DFT results

| Compound | Symmetry | Functional | Energy of mixing from CrB and MoB in the Cmcm structure [meV/atom] |
|---|---|---|---|
| CrMoB2 | Amm2, #38 | RPA@r²SCAN | 27.99 |